DFT (PBEsol) predicts that Ca₃PBr₃ (space group Pm3̄m) has an energy of formation of -1.88 eV per atom.

DFT (PBEsol) predicts that AlIn₄Sb₅ (space group I4̄m2) has an energy of formation of -0.07 eV per atom.

SCAN predicts that Hf4SiC2P (space group P-6m2) (remark: doubtful: it includes the strain energy of another functional's geometry) has an energy of formation of -1.03 eV per atom.

As measured, Ca3SiO5 (phase not stated) has a formation enthalpy of -688 kcal/mol, or -3.31 eV/atom (298 K). DFT (PBEsol) gives Ca3SiO5 (space group P-43m) an energy of formation of -3.03 eV per atom.